Relaxed structures from a DFT study of an N vacancy near the interface of Si3N4 on GaN(1-100)

They can include metastable forms and reference structures, such as a clean host or a free molecule. Learned potentials proposed many of the starting structures, and made any amorphous part.

A periodic cell (Ga160H36N299Si100, charge -1), relaxed in HSE06:
595
Lattice="12.7344 10.3688 0 -12.7344 10.3688 0 -0.7444 -0.0573 24.4299" pbc="T T T"
H -4.985 9.898 0.014
Ga -8.046 12.764 0.447
Ga 7.789 12.944 0.45
Ga -1.794 2.41 0.528
N 4.565 4.451 0.521
Ga 4.682 12.76 0.459
Ga -4.919 12.902 0.451
N 4.561 14.81 0.525
N -11.31 9.59 0.62
Ga -1.817 12.758 0.561
Ga 1.465 2.506 0.663
N -5.044 4.589 0.697
N 1.293 4.553 0.709
N 1.436 9.594 0.657
N 10.849 9.649 0.683
Ga 1.464 12.865 0.688
N -5.028 14.931 0.675
N 1.298 14.915 0.687
N -1.908 4.424 0.763
N -1.898 9.646 0.787
N -1.895 14.799 0.78
Ga -8.186 7.726 0.928
Ga 1.273 7.672 0.928
Ga 4.555 7.731 0.926
Ga 7.724 7.663 0.933
N -8.007 9.664 0.855
N 4.741 9.673 0.86
Ga -1.889 18.041 0.91
Ga 1.279 18.027 0.894
Ga -5.013 7.697 0.965
Ga -1.899 7.711 0.97
N -4.961 9.633 0.997
N 7.772 9.61 0.968
Ga -0.209 10.322 1.547
Ga 12.54 10.307 1.517
N 9.338 12.286 1.541
N -0.193 1.895 1.558
Ga 2.959 5.117 1.575
Ga -9.706 10.32 1.634
N -9.641 12.281 1.601
N -6.487 12.335 1.578
N -3.426 12.308 1.635
N -0.17 12.27 1.606
N 3.111 12.283 1.629
N 6.262 12.334 1.578
Ga 2.952 15.484 1.57
Ga -3.458 5.119 1.744
Ga -0.293 5.122 1.703
Ga 6.123 5.096 1.666
Ga 3.04 10.327 1.661
Ga 9.358 10.343 1.723
Ga -3.449 15.468 1.735
Ga -0.289 15.483 1.694
Ga 6.104 15.48 1.682
N -6.633 7.045 1.837
N 6.111 7.036 1.824
N 2.919 7.068 1.756
Ga -6.517 10.401 1.789
Ga -3.38 10.374 1.776
Ga 6.233 10.396 1.789
N -0.312 17.446 1.848
N 2.912 17.433 1.756
N -3.463 7.048 1.903
N -0.313 7.072 1.872
N -3.447 17.414 1.867
Ga -0.213 2.522 3.435
Ga 3.023 2.545 3.444
N 2.972 4.499 3.442
Ga 9.341 12.903 3.44
N 2.972 14.871 3.443
N -0.208 20.072 3.423
N -0.243 4.472 3.523
N -9.759 9.685 3.474
N -0.203 9.701 3.457
N 2.983 9.682 3.492
N 9.357 9.695 3.547
Ga -6.552 12.921 3.451
Ga -3.407 12.915 3.481
Ga -0.207 12.894 3.455
Ga 3.028 12.916 3.462
Ga 6.185 12.922 3.452
N -0.236 14.849 3.524
N -6.602 14.863 3.501
N 6.13 14.862 3.509
N -3.429 4.474 3.553
Ga -6.605 7.737 3.618
Ga -0.255 7.746 3.636
Ga 2.941 7.719 3.572
Ga 6.135 7.731 3.605
Ga 9.314 7.729 3.633
N -6.57 9.7 3.59
N -3.387 9.696 3.594
N 6.171 9.696 3.585
N -3.43 14.858 3.561
Ga -0.254 18.111 3.612
Ga 2.937 18.089 3.566
Ga -3.428 7.739 3.663
N -1.798 1.91 4.395
N 1.399 1.919 4.372
Ga 1.373 5.126 4.406
Ga 4.541 5.141 4.423
Ga -11.358 10.334 4.378
Ga -8.184 10.338 4.439
Ga -1.773 10.335 4.44
Ga 1.38 10.336 4.395
Ga 4.56 10.336 4.445
Ga 10.962 10.33 4.419
N -8.146 12.289 4.413
N -4.99 12.291 4.441
N -1.796 12.285 4.417
N 1.411 12.289 4.393
N 4.602 12.288 4.42
N 7.764 12.286 4.412
Ga 1.374 15.499 4.406
Ga 4.537 15.513 4.428
Ga -5.017 5.14 4.462
Ga -1.825 5.127 4.464
N -8.211 7.097 4.496
N -5.029 7.089 4.54
N -1.833 7.081 4.547
N 1.359 7.084 4.493
N 4.531 7.095 4.493
N 7.714 7.094 4.524
Ga -4.98 10.344 4.485
Ga 7.767 10.337 4.466
Ga -5.019 15.511 4.461
Ga -1.822 15.5 4.461
N -1.831 17.457 4.531
N 1.354 17.458 4.484
Ga 1.386 2.552 6.235
N -11.36 9.697 6.229
N 1.38 9.693 6.244
Ga 1.392 12.922 6.244
Ga -1.799 2.545 6.257
N -5.009 4.505 6.295
N -1.821 4.495 6.302
N 1.381 4.504 6.259
N 4.552 4.516 6.27
Ga -8.193 7.747 6.317
Ga -5.015 7.742 6.349
Ga 1.367 7.734 6.31
Ga 4.543 7.744 6.316
Ga 7.721 7.742 6.336
N -8.192 9.704 6.272
N -4.988 9.696 6.301
N -1.781 9.69 6.282
N 4.549 9.701 6.275
N 7.754 9.697 6.284
N 10.952 9.692 6.263
Ga -8.164 12.933 6.26
Ga -4.993 12.931 6.282
Ga -1.798 12.917 6.267
Ga 4.579 12.933 6.264
Ga 7.754 12.927 6.266
N -5.015 14.88 6.297
N -1.821 14.868 6.302
N 1.385 14.876 6.26
N 4.556 14.885 6.273
Ga -1.828 18.102 6.338
Ga 1.364 18.105 6.3
Ga -1.827 7.732 6.353
N -0.197 1.915 7.191
Ga -3.42 5.136 7.228
Ga -0.214 5.129 7.198
Ga 2.966 5.149 7.204
Ga 6.135 5.157 7.222
N -6.611 7.109 7.25
N -0.221 7.085 7.23
N 2.955 7.103 7.229
N 6.127 7.111 7.247
Ga -9.786 10.345 7.175
Ga -3.382 10.333 7.178
Ga -0.191 10.328 7.195
Ga 2.956 10.342 7.181
Ga 6.152 10.349 7.165
Ga 9.355 10.333 7.171
Ga -6.591 10.352 7.17
N -9.763 12.301 7.189
N -6.587 12.307 7.219
N -3.392 12.289 7.201
N -0.192 12.283 7.194
N 2.982 12.298 7.19
N 6.163 12.304 7.211
N 9.348 12.287 7.197
Ga -3.422 15.507 7.223
Ga -0.212 15.502 7.192
Ga 2.968 15.521 7.202
Ga 6.14 15.524 7.221
N -3.428 17.462 7.243
N -0.224 17.459 7.217
N 2.951 17.475 7.222
Ga -0.195 20.698 7.185
N -3.428 7.089 7.255
N -0.209 4.487 9.038
Ga -9.782 7.758 9.042
N -9.778 9.715 9.009
N -6.588 9.725 8.981
N -3.39 9.68 8.99
N -0.179 9.68 9.032
N 2.963 9.71 9.015
N 6.152 9.725 8.978
N 9.344 9.684 8.983
Ga -3.39 12.924 9.049
Ga -0.187 12.906 9.047
Ga -9.755 12.954 9.035
Ga 2.988 12.953 9.031
N -0.206 14.859 9.03
Ga -0.243 18.097 9.038
N -0.183 20.054 9.024
Ga -0.191 2.536 9.051
Ga -3.386 2.553 9.05
N -3.438 4.501 9.07
N 2.982 4.534 9.055
Ga -3.447 7.725 9.084
Ga -0.24 7.724 9.051
Ga -6.603 7.77 9.077
Ga 2.953 7.754 9.051
Ga 6.128 7.769 9.076
Ga -6.578 12.963 9.069
Ga 6.169 12.961 9.063
N -6.595 14.907 9.063
N -3.442 14.873 9.064
N 2.987 14.902 9.051
N 6.15 14.904 9.062
Ga -3.452 18.097 9.071
N -1.841 7.05 9.949
Ga -1.798 10.292 9.908
Ga 10.934 10.296 9.907
Ga -8.173 10.406 9.869
Ga -4.98 10.355 9.87
Ga 4.569 10.402 9.872
Ga 7.756 10.354 9.871
Ga -1.821 15.471 9.939
N -1.845 17.425 9.932
N 1.351 17.468 9.942
N -1.785 1.882 9.976
N 1.417 1.914 9.999
Ga -1.822 5.096 9.956
Ga 1.377 5.134 9.968
Ga -5.022 5.156 10.046
Ga 4.573 5.178 10.019
N -8.203 7.132 9.981
N -5.041 7.108 10.042
N 1.353 7.095 9.959
N 4.532 7.131 9.993
N 7.692 7.113 10.036
Ga -11.339 10.328 9.991
Ga 1.4 10.325 9.993
N -1.783 12.249 9.962
N -4.977 12.319 9.992
N 1.424 12.28 9.988
N 7.765 12.317 9.998
N -8.185 12.365 10.014
N 4.561 12.362 10.002
Ga -5.029 15.53 10.038
Ga 1.381 15.507 9.956
Ga 4.58 15.549 10.009
N -4.978 9.69 11.635
N 7.757 9.695 11.639
N -8.128 9.786 11.64
N 4.615 9.784 11.645
N -1.786 9.591 11.688
N 10.944 9.602 11.688
N -1.827 14.784 11.741
Ga 1.294 18.116 11.745
Ga -1.759 2.468 11.834
Ga 1.458 2.532 11.845
N -1.831 4.409 11.763
N 1.402 4.476 11.793
Ga -1.898 7.649 11.772
Ga 1.297 7.741 11.765
Ga -8.251 7.83 11.779
Ga 4.48 7.829 11.796
Ga -1.755 12.841 11.813
Ga 1.466 12.904 11.826
N 1.41 14.849 11.78
Ga -1.907 18.028 11.751
N -5.071 4.553 11.91
N 4.603 4.626 11.887
Ga -5.082 7.768 11.897
Ga 7.646 7.773 11.893
N -11.306 9.705 11.854
N 1.434 9.699 11.857
Ga -8.172 13.047 11.879
Ga -4.938 12.976 11.851
Ga 4.576 13.047 11.859
Ga 7.802 12.97 11.86
N -5.081 14.929 11.899
N 4.617 14.994 11.873
Ga -6.514 10.421 12.533
Ga 6.224 10.421 12.547
Ga -3.375 10.158 12.61
Ga 9.356 10.162 12.621
N -6.56 12.343 12.643
N 6.178 12.343 12.645
N -0.306 17.351 12.617
Ga -0.236 4.973 12.723
N -0.299 6.971 12.652
N 2.849 7.11 12.73
Ga -0.229 10.259 12.744
N -0.09 12.235 12.733
Ga -0.232 15.349 12.701
N 2.851 17.478 12.695
N -0.097 1.87 12.768
Ga -3.401 4.968 12.799
Ga 2.939 5.176 12.771
N -3.465 6.949 12.77
Ga -12.965 10.262 12.751
Ga -9.601 10.342 12.769
Ga 3.137 10.34 12.763
N -3.348 12.12 12.758
N 9.383 12.121 12.798
Ga -3.401 15.347 12.766
Ga 2.951 15.546 12.751
N -3.468 17.33 12.755
N -6.737 7.374 12.929
N 5.999 7.384 12.94
Ga -6.612 5.307 13.04
Ga 6.115 5.314 13.043
N -9.702 12.306 12.99
N 3.05 12.308 12.956
H -6.561 12.513 13.648
H 6.164 12.522 13.648
N -8.894 9.167 14.133
N 3.836 9.177 14.141
H -0.772 9.895 14.133
H -0.787 20.251 14.134
Si -10.067 7.986 14.221
N -3.772 9.21 14.194
N 8.953 9.218 14.201
Si -0.298 7.437 14.319
Si 2.657 7.998 14.257
Si -7.285 8.552 14.344
N -3.425 14.273 14.338
N -0.306 14.429 14.339
Si -0.307 17.826 14.279
N -3.422 3.901 14.388
N -0.308 4.075 14.375
N 3.159 4.361 14.422
Si -3.46 7.555 14.445
Si 5.447 8.568 14.362
N -6.374 9.968 14.352
N 6.366 9.983 14.376
Si -0.1 12.77 14.437
N 3.196 14.729 14.398
Si -3.468 17.93 14.433
Si -3.152 2.209 14.52
Si -0.105 2.411 14.475
Si -3.154 12.583 14.472
N 1.045 8.48 14.63
Si 2.937 13.048 14.616
N 1.06 18.843 14.599
Si -9.828 13.047 14.663
N -1.862 17.905 14.948
N -1.859 7.527 14.968
N -6.736 15.39 14.987
N 6.03 15.379 14.989
N -1.566 1.796 15.131
N -1.569 12.154 15.08
Si -4.869 10.055 15.156
Si 7.874 10.057 15.189
N 1.429 12.535 15.342
N 1.397 2.162 15.407
N 0.277 16.686 15.383
Si 4.463 4.445 15.534
N -4.313 6.337 15.494
N 0.282 6.328 15.468
H -1.569 11.239 15.511
N -4.199 11.631 15.55
Si 4.49 14.802 15.521
N -4.333 16.713 15.465
H -1.556 0.877 15.554
N 8.585 11.613 15.634
N 2.849 7.201 15.739
N -7.167 7.584 15.748
N 2.866 17.522 15.684
N 5.558 7.594 15.763
N -8.473 13.047 15.822
N 4.285 13.031 15.792
Si -3.578 15.077 15.82
Si -0.377 15.23 15.828
Si -3.546 4.704 15.873
Si -0.361 4.857 15.878
H -1.799 17.65 15.925
Si -5.976 6.322 16.034
Si 6.744 6.322 16.035
H -1.804 7.293 15.951
Si 1.244 7.513 16.144
Si 1.262 17.833 16.078
H -5.487 13.978 16.287
N -1.958 4.899 16.545
N -5.047 9.064 16.524
N 7.69 9.055 16.545
H 7.333 13.921 16.512
N -1.978 15.252 16.478
Si -8.548 7.124 16.687
Si 4.184 7.142 16.717
H -6.023 8.822 16.662
H 6.715 8.808 16.681
N -4.596 13.989 16.78
N -4.461 3.576 16.902
N -10.528 10.491 16.908
N 2.215 10.499 16.907
N 4.256 5.394 16.991
N 4.271 15.75 16.98
H 1.586 4.869 17.127
Si 1.663 12.163 17.071
H 1.566 15.359 17.088
Si 1.607 1.768 17.154
N 0.647 4.505 17.246
Si -4.184 12.319 17.189
N 0.635 14.982 17.22
Si 8.659 12.262 17.307
Si -8.323 12.63 17.488
Si 4.441 12.619 17.462
N 0.725 8.111 17.605
H -2.845 9.813 17.599
H 9.904 9.783 17.585
N 0.779 18.4 17.556
N -6.123 6.272 17.889
N 6.592 6.273 17.897
Si -4.228 9.505 17.933
Si -11.711 9.726 17.865
Si 0.99 9.814 17.884
Si 8.53 9.468 17.951
N -0.739 10.066 17.954
N -7.975 10.98 18.017
N 4.775 10.978 18.036
N -2.699 12.591 18.014
N -0.703 20.32 17.95
N -8.906 8.106 18.072
N 3.822 8.128 18.105
Si -9.319 9.852 18.1
Si 3.397 9.869 18.121
N 0.279 12.458 18.104
N 2.869 12.912 18.114
Si -1.872 15.693 18.104
Si -1.877 5.393 18.16
N -9.899 12.901 18.153
N 5.644 13.668 18.223
Si 5.378 15.471 18.247
N 0.228 2.005 18.286
N -2.633 2.127 18.295
Si 5.358 5.098 18.26
N 7.738 11.041 18.302
N -5.037 11.076 18.259
N -7.127 13.673 18.258
N -1.83 17.39 18.304
N -1.836 7.086 18.36
Si -0.724 8.336 18.51
Si -1.251 11.665 18.535
Si -0.664 18.576 18.465
Si -1.24 1.05 18.722
Si 0.366 3.708 18.735
Si 0.402 14.113 18.675
H 2.314 6.203 18.831
H 2.34 16.555 18.839
N -3.395 5.17 19.022
N -4.284 8.115 18.961
N 8.467 8.066 18.953
Si 6.207 10.648 19.022
Si -6.552 10.657 19.012
N -3.395 15.472 18.955
N -1.158 4.245 19.249
N -10.653 9.842 19.242
N -1.152 14.554 19.187
Si -5.88 7.527 19.269
Si 6.862 7.511 19.262
N 2.051 9.894 19.258
Si -2.769 13.823 19.343
Si -2.766 3.541 19.427
Si -3.206 6.889 19.443
Si 3.378 7.019 19.415
N -6.713 9.013 19.381
N 6.051 9.009 19.397
Si -3.202 17.179 19.377
Si 3.413 17.369 19.403
N 4.729 5.861 19.709
N 4.767 16.235 19.703
Si 2.78 13.246 19.844
Si 2.764 2.894 19.873
N 1.566 4.174 19.928
H -5.201 4.359 19.902
Si -6.906 13.139 19.933
Si 5.817 13.145 19.896
N 1.59 14.527 19.887
H -5.134 14.643 19.932
N -0.26 8.538 20.132
H -7.378 8.949 20.146
H 5.349 8.931 20.126
N -0.15 18.73 20.071
N 11.038 10.813 20.367
Si -11.258 8.919 20.52
Si 1.417 8.99 20.544
N -6.757 11.52 20.506
N 6.023 11.545 20.507
N -8.407 13.642 20.509
N 4.335 13.653 20.473
N -5.657 14.082 20.603
N 6.979 14.205 20.582
N -9.939 7.806 20.811
N 2.738 7.839 20.804
N -3.202 12.961 20.803
N -3.273 2.829 20.942
Si -1.816 11.776 20.863
H -0.534 13.594 20.942
H -0.669 3.354 20.974
N -5.848 7.237 20.994
N 6.875 7.204 20.981
N -10.6 12.187 21.022
N 2.246 12.16 21.036
N -2.774 17.209 21
Si 4.738 4.811 21.108
N -2.762 6.957 21.061
Si 4.775 15.175 21.103
H -2.034 6.265 21.25
H -2.103 16.466 21.206
Si -0.868 19.858 21.164
H 6.986 6.24 21.255
H -5.763 6.274 21.279
Si -0.931 9.59 21.378
H -9.91 11.578 21.439
N -0.514 12.713 21.443
N -0.635 2.517 21.544
Si 1.727 4.973 21.481
H 3.024 11.714 21.51
Si 1.743 15.304 21.452
Si -2.114 1.693 21.559
N -12.05 9.769 21.807
N 3.326 5.228 21.888
N 0.682 9.804 21.884
Si -4.564 13.403 21.878
Si 8.028 13.592 21.88
N 3.341 15.569 21.873
Si 1.023 12.599 22.148
Si 0.954 2.307 22.155
Si -6.867 11.348 22.297
Si 5.902 11.356 22.296
N 1.136 6.375 22.377
Si 6.948 8.219 22.434
Si -5.796 8.267 22.448
N 1.133 16.696 22.351
Si -2.942 18.139 22.386
H -1.185 3.903 22.478
Si 2.604 7.429 22.498
Si -2.974 7.85 22.48
H -1.213 14.119 22.48
Si 2.594 17.77 22.499
N -1.759 19.386 22.521
N 1.208 14.222 22.626
N 1.198 3.905 22.673
N -4.235 9.044 22.68
N -1.759 9.032 22.731
N 8.523 8.978 22.653
N -7.021 9.559 22.664
N 5.755 9.557 22.668
N -7.159 15.201 22.654
N 5.576 15.21 22.675
N -4.24 14.851 22.837
N -1.287 15.075 22.849
N -4.292 4.586 22.863
N -1.295 4.839 22.879
N -5.634 12.406 22.91
N 7.125 12.456 22.905
N -10.068 9.14 23.111
N 2.693 9.15 23.122
N 10.138 11.652 23.192
N -8.333 11.592 23.298
N 4.444 11.594 23.3
Si 0.317 5.181 23.447
Si 4.085 5.284 23.431
Si 9.836 9.978 23.378
Si -11.527 10.056 23.385
Si 1.246 10.065 23.445
N -2.769 11.752 23.388
Si 0.318 15.47 23.403
Si 4.067 15.636 23.429
Si -5.745 5.323 23.521
Si -8.568 9.888 23.527
Si 4.194 9.891 23.532
Si -2.929 10.107 23.475
Si -5.706 15.614 23.475
N 1.016 1.368 23.563
Si -2.796 5.139 23.599
N -5.856 7.018 23.646
N 6.931 6.958 23.619
N 1.127 11.745 23.609
Si -2.768 15.434 23.583
N -9.017 6.891 23.684
N 3.748 6.915 23.672
N -2.804 17.111 23.714
N -2.891 6.788 23.786
H -0.005 6.787 24.11
H 0.022 17.174 24.062
H 6.966 9.815 24.416
